DFT results

1. thorium nitride fluoride (ThNF) (R-3m): r2SCAN meta-GGA per-axis rms displacement of Th atoms from equilibrium at 0 K 0.026 Å, per-axis rms displacement of N atoms from equilibrium at 0 K 0.054 Å, per-axis rms displacement of F atoms from equilibrium at 0 K 0.062 Å
2. α-dysprosium sesquisulfide: r2SCAN meta-GGA per-axis rms displacement of Dy atoms from equilibrium at 0 K 0.034 Å, per-axis rms displacement of S atoms from equilibrium at 0 K 0.049 Å
3. BaSrAuAs (F-43m): r²SCAN+rVV10 per-axis rms displacement of Ba atoms from equilibrium at 0 K 0.041 Å, per-axis rms displacement of Sr atoms from equilibrium at 0 K 0.048 Å, per-axis rms displacement of Au atoms from equilibrium at 0 K 0.044 Å, per-axis rms displacement of As atoms from equilibrium at 0 K 0.047 Å
4. KNdPdO3 (C2/m): r2SCAN meta-GGA per-axis rms displacement of K atoms from equilibrium at 0 K 0.058 Å, per-axis rms displacement of Nd atoms from equilibrium at 0 K 0.033 Å, per-axis rms displacement of Pd atoms from equilibrium at 0 K 0.033 Å, per-axis rms displacement of O atoms from equilibrium at 0 K 0.059 Å
5. CuCd<sub>2</sub>GaSe<sub>4</sub> (I-42m): r²SCAN+rVV10 per-axis rms displacement of Cu atoms from equilibrium at 0 K 0.056 Å, per-axis rms displacement of Cd atoms from equilibrium at 0 K 0.047 Å, per-axis rms displacement of Ga atoms from equilibrium at 0 K 0.045 Å, per-axis rms displacement of Se atoms from equilibrium at 0 K 0.044 Å
6. Bi6MnSe10 (R-3m): r²SCAN+rVV10 per-axis rms displacement of Bi atoms from equilibrium at 0 K 0.037 Å, per-axis rms displacement of Mn atoms from equilibrium at 0 K 0.053 Å, per-axis rms displacement of Se atoms from equilibrium at 0 K 0.045 Å
7. Sr2Pt3O9 (I23): r2SCAN meta-GGA per-axis rms displacement of Sr atoms from equilibrium at 0 K 0.044 Å, per-axis rms displacement of Pt atoms from equilibrium at 0 K 0.026 Å, per-axis rms displacement of O atoms from equilibrium at 0 K 0.053 Å
8. BaMgSe<sub>2</sub> (Pnma): r²SCAN+rVV10 per-axis rms displacement of Ba atoms from equilibrium at 0 K 0.040 Å, per-axis rms displacement of Mg atoms from equilibrium at 0 K 0.064 Å, per-axis rms displacement of Se atoms from equilibrium at 0 K 0.045 Å
9. Ba2MgO3 (C2/c): r2SCAN meta-GGA per-axis rms displacement of Ba atoms from equilibrium at 0 K 0.038 Å, per-axis rms displacement of Mg atoms from equilibrium at 0 K 0.049 Å, per-axis rms displacement of O atoms from equilibrium at 0 K 0.065 Å
10. SrAl2SiO3N2 (P212121): r2SCAN meta-GGA per-axis rms displacement of Sr atoms from equilibrium at 0 K 0.043 Å, per-axis rms displacement of Al atoms from equilibrium at 0 K 0.042 Å, per-axis rms displacement of Si atoms from equilibrium at 0 K 0.039 Å, per-axis rms displacement of O atoms from equilibrium at 0 K 0.058 Å, per-axis rms displacement of N atoms from equilibrium at 0 K 0.053 Å
11. KFeCl3 (Pnma): r²SCAN+U per-axis rms displacement of K atoms from equilibrium at 0 K 0.067 Å, per-axis rms displacement of Fe atoms from equilibrium at 0 K 0.051 Å, per-axis rms displacement of Cl atoms from equilibrium at 0 K 0.060 Å
12. V<sub>3</sub>SiC (Cmcm): r2SCAN meta-GGA per-axis rms displacement of V atoms from equilibrium at 0 K 0.038 Å, per-axis rms displacement of Si atoms from equilibrium at 0 K 0.044 Å, per-axis rms displacement of C atoms from equilibrium at 0 K 0.050 Å
13. Cs<sub>4</sub>ZrO<sub>4</sub> (P2<sub>1</sub>/c): r²SCAN+rVV10 per-axis rms displacement of Cs atoms from equilibrium at 0 K 0.048 Å, per-axis rms displacement of Zr atoms from equilibrium at 0 K 0.041 Å, per-axis rms displacement of O atoms from equilibrium at 0 K 0.074 Å
14. scheelite-type lutetium vanadate (I4<sub>1</sub>/a): r2SCAN meta-GGA per-axis rms displacement of Lu atoms from equilibrium at 0 K 0.030 Å, per-axis rms displacement of V atoms from equilibrium at 0 K 0.036 Å, per-axis rms displacement of O atoms from equilibrium at 0 K 0.056 Å
15. YbCoGa5 (P4/mmm): r2SCAN meta-GGA per-axis rms displacement of Yb atoms from equilibrium at 0 K 0.030 Å, per-axis rms displacement of Co atoms from equilibrium at 0 K 0.040 Å, per-axis rms displacement of Ga atoms from equilibrium at 0 K 0.044 Å
16. SrCaCoF<sub>7</sub> (Pnma): r²SCAN+U per-axis rms displacement of Sr atoms from equilibrium at 0 K 0.043 Å, per-axis rms displacement of Ca atoms from equilibrium at 0 K 0.048 Å, per-axis rms displacement of Co atoms from equilibrium at 0 K 0.040 Å, per-axis rms displacement of F atoms from equilibrium at 0 K 0.069 Å